Compound & Symmetry & Case & Functional & Remark & Result \\
\hline
rhombohedral IrF3 & R-3c & lithium interstitial (Li_i) & r2SCAN with HSE06 band edges & further charges may be stable & emission bandwidth at 300 K for hole capture by a center of charge 0 0.42 eV \\
orthorhombic TiIn2O5 & Pnma & titanium on the indium site (TiIn), site 4c at 0.17 0.25 0.74 & r2SCAN with HSE06 band edges & further charges may be stable & emission bandwidth at 300 K for hole capture by a center of charge 0 0.60 eV \\
monoclinic ZrSi2O6 & C2/c & oxygen-site vacancy (VO), site 8f at 0.14 0.5 0.96 & r2SCAN with HSE06 band edges & further charges may be stable & emission bandwidth at 300 K for hole capture by a center of charge -1 0.77 eV \\
rhombohedral TiZrPb2O6 & R3m & bismuth substituting for lead (BiPb), site 3a at 0 0 0.5 & HSE & - & emission bandwidth at 300 K for hole capture by a center of charge 0 0.69 eV \\
orthorhombic CdAsP & I212121 & germanium substituting for phosphorus (GeP) & r2SCAN with HSE06 band edges & - & emission linewidth at 300 K for electron capture by the 0 charge state 0.23 eV \\
rhombohedral Ba3AlB3O9 & R-3 & potassium substituting for barium (KBa) & r2SCAN with HSE06 band edges & further charges may be stable & emission linewidth at 300 K for electron capture by the 0 charge state 0.77 eV \\
triclinic Mg2B2O5 & - & oxygen-site vacancy (VO), site 2i at 0.06 0.86 0.3 & r2SCAN with HSE06 band edges & - & emission linewidth at 300 K for electron capture by the +2 charge state 0.96 eV \\
rhombohedral CaSrNF & R3m & nitrogen-site vacancy (VN) & r2SCAN with HSE06 band edges & further charges may be stable & emission bandwidth at 300 K for hole capture by a center of charge +1 0.44 eV \\